According to Slack's formula on r2SCAN's elastic constants, CaSc2S4 in No. 12 has a Slack-model lattice thermal conductivity κ_L at room temperature of 6.1 W/m-K.
According to Slack's formula on r2SCAN's elastic constants, CsNbMoN4 in No. 173 has a Slack-model lattice thermal conductivity κ_L at room temperature of 4.4 W/m-K.
At the Slack's formula on r2SCAN's elastic constants level, CuRhO2 in No. 194 shows a Slack-model lattice thermal conductivity κ_L at room temperature of 2.7 W/m-K.
At the Slack's formula on r2SCAN+rVV10's elastic constants level, NaAuSe in Pnma shows a Slack-model lattice thermal conductivity κ_L at room temperature of 0.2 W/m-K.
According to Slack's formula on r2SCAN's elastic constants, NdAgTe2 in No. 18 has a Slack-model lattice thermal conductivity κ_L at room temperature of 0.8 W/m-K.
According to Slack's formula on r2SCAN's elastic constants, RbSrBiO3 in No. 173 has a Slack-model lattice thermal conductivity κ_L at room temperature of 2.6 W/m-K.
According to Slack's formula on r2SCAN's elastic constants, delafossite CuInO2 in No. 166 has a Slack-model lattice thermal conductivity κ_L at room temperature of 3.6 W/m-K.
At the Slack's formula on r2SCAN+rVV10's elastic constants level, Pb2SnBr6 in No. 12 shows a Slack-model lattice thermal conductivity κ_L at room temperature of 0.5 W/m-K.
According to Slack's formula on r2SCAN's elastic constants, Cu2SiS3 in No. 44 has a Slack-model lattice thermal conductivity κ_L at room temperature of 6.1 W/m-K. In experiments on Cu2SiS3 (high-temperature modification), the thermal conductivity is 2.3 W/(m K) (sample with excess S).
At the Slack's formula on r2SCAN+rVV10's elastic constants level, SrTh2N2F4 in No. 139 shows a Slack-model lattice thermal conductivity κ_L at room temperature of 6.4 W/m-K.
According to Slack's formula on r2SCAN's elastic constants, K2Al2Sb2O7 in No. 166 has a Slack-model lattice thermal conductivity κ_L at room temperature of 1.5 W/m-K.
According to Slack's formula on r2SCAN's elastic constants, Na2Sr2PbO5 in No. 2 has a Slack-model lattice thermal conductivity κ_L at room temperature of 4.8 W/m-K.